Crystal; Symmetry; Method; G-modulus [GPa]; E-modulus [GPa]; Poisson's ratio σ; Crystal density [g/cm^3]; Hydrostatic bulk modulus [GPa]; Universal anisotropic index
La2CuTe; Cmcm; r²SCAN+rVV10; 23.4; 61.6; 0.32; 6.67; 55.6; 1.3
TaZn7; Fm-3m; r²SCAN; 39.8; 107; 0.34; 8.97; 112; 2.8
Li3NpS4; P2/c; r²SCAN; 22.6; 57.2; 0.27; 4.24; 40.7; 0.26
AgSb2Te3; Immm; r²SCAN+rVV10; 19.1; 51.4; 0.34; 7.05; 55.0; 2.7
BaCaLaBiO6; P-1; r²SCAN; 44.3; 118; 0.33; 6.43; 114; 0.62
Y2ZnGa9; P4/mmm; r²SCAN; 32.6; 84.5; 0.30; 6.51; 69.2; 0.61
Y6Te3Se2; R-3m; r²SCAN+rVV10; 34.0; 87.4; 0.29; 5.82; 67.7; 2.0
CaMgPtGa; Amm2; r²SCAN; 28.3; 73.6; 0.30; 6.60; 60.0; 1.3
C6H18O8P2Zn; C2/c; r²SCAN+rVV10; 8.4; 21.5; 0.29; 1.81; 11.3; 10
Ta2Ni2Zn; P4/mbm; r²SCAN; 81.2; 216; 0.33; 12.7; 209; 0.86
Cu2GeTe2Se; Imm2; r²SCAN+rVV10; 25.4; 67.0; 0.32; 6.00; 61.6; 0.97
Pd2Ag5; C2/m; r²SCAN; 38.2; 104; 0.36; 10.8; 124; 1.3
Mg5Pt4Zn4; I4/m; r²SCAN; 27.7; 75.9; 0.37; 8.86; 98.4; 0.68
MgCoSiO4 olivine; -; r²SCAN+U; 70.4; 181; 0.29; 3.97; 139; 0.31
Mg5Ag4Zn2; P-1; r²SCAN; 25.4; 67.8; 0.33; 5.82; 66.7; 8.5
Sc4HfAl5; P4/mmm; r²SCAN; 52.8; 132; 0.25; 4.27; 88.0; 1.6